DFT results

GaGeNb4 in P4/mcc, no. 124 was studied in PET-OMAD-S (machine-learned potential), where its atomic volume equals 17 A^3/atom.
The (100) surface of Ti2PtNi2 in P4/mbm (6.7 Å film) was studied in DFT (PBEsol), where its density of states within about 0.2 eV of the Fermi energy equals 0.864 states/eV per atom.
Within HSE06 hybrid DFT, the (010) surface plane of Au3Mg2SnSr3 in Amm2, no. 38 (6.7 Å thick film) (remark: doubtful) is found to have a WF of 2.7 eV.
Within B1WC, O6OsSr2 in P-3, no. 147 is found to have a calculated width of the largest electronic gap close to EF of 1.939 eV and a calculated HOMO-LUMO gap of 1.939 eV.
Within DFT (PBEsol), Ce4CoLa2Sn2 in Amm2, no. 38 is found to have a volumetric mass density of 8.008 g/cm³, a mean distance to the closest neighbouring atom of 2.987 Å, an a of 3.566 Å, a b of 15.19 Å, a unit-cell edge length c of 8.687 Å and a La–neighbour distance averaged over the 2 closest atoms of 2.916 Å.
Au2SiO3 in Cc was studied in DFT-LDA (remark: doubtful: it relaxed to a cell whose proportions differ from the given one's by over 8%), where its hole effective mass (harmonic mean over directions) equals 1.090 m_0.
A Pb atom occupying an In lattice site (Pb_In) in AuC2InTi4 in P-6m2, no. 187 (substitution level 1/4) was studied in r2SCAN+SOC, where its density of states within about 0.4 eV of the Fermi energy equals 0.549 states/eV per atom.
Within HSEsol, La5Y3Bi4As2Te2 in Cm (remark: doubtful: it includes the strain energy of another functional's geometry) is found to have a formation energy referenced to the P2/m phases of La4Bi2AsTe and Y4Bi2AsTe of 22.71 meV/atom.
Within r2SCAN meta-GGA, the (010) surface plane of Cd2MgSTe2 in Cm, no. 8 (4.4 Å thick film) is found to have an ionization potential (IP) of 6.1 eV.
Within DFT (PBEsol), AsCdSbSn in R3m, no. 160 is found to have a heat of formation of 0.0 eV atom⁻¹.
Within DFT (PBEsol), a neutral native Ag interstitial (Ag_i) in Ag2SrZn in R3m, no. 160 (32-atom supercell) is found to have a density of states within about 0.4 eV of the Fermi energy of 0.429 states/eV per atom.
A neutral Te-on-Zr antisite in HfZr2NbTe8 in P-1 (24-atom cell, from the pure elements) was studied in optB88-vdW, where its formation enthalpy equals 3.9 eV.
Within BLYP, a neutral Ag-on-Pd antisite (6-fold site) in AgPd2AuO4 in P2/m (24-atom cell, from the pure elements) (remark: doubtful: it includes the strain energy of another functional's geometry) is found to have a formation enthalpy of 1.9 eV.
A Ca atom occupying a Na lattice site (Ca_Na) in CrF6Na in Fm-3m, no. 225 (substitution level 1/4) was studied in v2-sregTM, where its spin polarization P close to the Fermi level equals 100 %, its total spin moment ms of the cell equals 5 μ_B and its maximum site-projected spin moment equals 1.295 μ_B.
Within HSE06 hybrid DFT, the (11-20) surface plane of LaPd2Sb2Zr in P-3m1, no. 164 (9.1 Å thick film) is found to have a WF of 3.7 eV.
A neutral Rh-on-Co antisite defect (Rh_Co) in Al4CoRh2 in P4/mmm, no. 123 (28-atom supercell) was studied in r2SCAN meta-GGA, where its mean outward relaxation of the nearest neighbours around the defect equals 0.024 Å and its largest atomic shift in the host crystal equals 0.034 Å.
Neutral H in an interstitial position (H_i) in Bi2Cl2MgMnS4 in C2/m, no. 12 (30-atom simulation cell, with respect to the elemental phases) was studied in r2SCAN meta-GGA (remark: not the ground state), where its formation enthalpy equals 1.6 eV.
Within r2SCAN+rVV10, a Ru atom occupying a Fe lattice site (Ru_Fe) in FeNaO8S2 in C2/m, no. 12 (substitution level 1/4) (remark: not the ground state) is found to have a total spin moment ms of the cell of 16 μ_B and a maximum site-projected spin moment of 4.064 μ_B.
The (10-10) surface plane of AgCl6Rb2Rh in P-3m1, no. 164 (12.0 Å thick film) was studied in r2SCAN+D3(BJ)-ATM, where its specific surface energy equals 0.2 J/m^2.
Within HSE06 hybrid DFT, the (100) surface plane of AsBaCdF in P4/nmm, no. 129 (8.8 Å thick film) is found to have an ionization potential (IP) of 3.9 eV.
Within HSE06 hybrid DFT, a Cu atom occupying an Ag lattice site (Cu_Ag) (6-fold site) in silver sulfide in Cmcm, no. 63 (substitution level 1/16) (remark: doubtful: it relaxed to a cell whose proportions differ from the given one's by over 8%) is found to have a substitution energy of -0.2 eV.
Within r2SCAN+SOC, zircon gadolinium vanadate is found to have a calculated width of the largest electronic gap close to EF of 3.295 eV and a calculated HOMO-LUMO gap of 3.295 eV.
Within SCAN0, Mg4SSe4Zn in P1, no. 1 is found to have a median energy of optical transitions of 8.240 eV.
The (010) surface of RbSnCl3 in Amm2 (11.4 Å film) was studied in MS0 (remark: doubtful: it includes the strain energy of another functional's geometry), where its specific surface energy equals 0.0 J/m^2.
Within DFT (PBEsol), the (010) surface of GdSeO3Cl in Pnma (10.5 Å film) is found to have a specific surface energy of 0.4 J/m^2.
The (11-20) surface plane of CuInPd2 in P3m1, no. 156 (7.3 Å thick film) was studied in HISS, where its density of states within about 0.2 eV of the Fermi energy equals 0.333 states/eV per atom.
A Ta atom occupying a Co lattice site (Ta_Co) in cobalt distannide in I4/mcm, no. 140 (substitution level 1/8) was studied in HSE06 hybrid DFT, where its density of states within about 0.4 eV of the Fermi energy equals 0.340 states/eV per atom.
Within rev-vdW-DF2, a (010) surface slab of MoNbW2 (approximately 9 Å thick, indexed in the ordered unit cell, with V on the outermost Mo sites) is found to have a WF of 4.9 eV.
As3CdSbSn2Zn in P1, no. 1 was studied in B1WC, where its calculated E_gap equals 0.4 eV.
Within HSE12, the (110) surface plane of Ba5Bi2O2 in C2/m, no. 12 (10.3 Å thick film) is found to have an electron affinity (EA) of 2.5 eV.
Within DFT (PBEsol), the (0001) surface plane of calcium iridate in R-3, no. 148 (19.4 Å thick film) is found to have a specific surface energy of 0.6 J/m^2.
Within r2SCAN meta-GGA, Cu7Au in P-6m2 is found to have a density of states within about 0.4 eV of the Fermi energy of 0.306 states/eV per atom.